Simulation summary

Calculations on a nickel-for-silicon substitution in 4H-silicon carbide (P6₃mc, hexagonal) (4H polytype, charge +1, spin 1/2, on the hexagonal site of Si, about Cs symmetry, nucleus: C with 3 Si at 1.89 to 1.91 Å and 1 Ni at 1.92 Å, 1.92 Å from the atom with the most spin, mean of 2 alike) with r2SCAN on HSE06 geometries yield a Voronoi atomic spin population ρ of 0.040 electrons.
Calculations on C on Si's site next to interstitial C in diamond cubic Si (Fd-3m) (charge 0, spin 1, about D2d symmetry, nucleus: C with 1 C at 1.42 Å and 2 Si at 1.90 Å, part of the defect and with the most spin, mean of 2 alike) with r2SCAN on HSE06 geometries yield a Voronoi atomic spin population ρ of 0.607 electrons.
With HSE, we obtain for the vacancy-vacancy pair (Vac_O–Vac_O) in baddeleyite-type hafnium oxide (charge -3, spin 1/2, on the O site with 4 Hf at a mean 2.20 Å and the O site with 4 Hf at a mean 2.20 Å, about Ci symmetry, nucleus: Hf with 7 O at 2.06 to 2.26 Å, 3.37 Å from the atom with the most spin, mean of 2 alike) a Voronoi atomic spin population ρ of 0.003 electrons and a Nd↑ − Nd↓ in the atom's PAW sphere of 0.002 electrons.
With DD-PBE0 on HSE06 geometries, we obtain for carbon in an interstitial position in beta-silicon nitride (P6₃/m, hexagonal) (charge -1, spin 1/2, about Cs symmetry, nucleus: Si with 4 N at 1.73 to 1.74 Å, 4.8 Å from the atom with the most spin, mean of 2 alike) a Voronoi atomic spin population ρ of 0.001 electrons.